DFT results

compound, symmetry, system, functional, computed Eg^dir [eV]
TaMoReSe6, Cm, +0.75% shear strain between [001] and [010], LAK, 1.099